PBEsol run on Lu₃InN in No. 221, fixed Pr₃InN cell finished: density of states within about 0.2 eV of the Fermi level = 0.428 states/eV per atom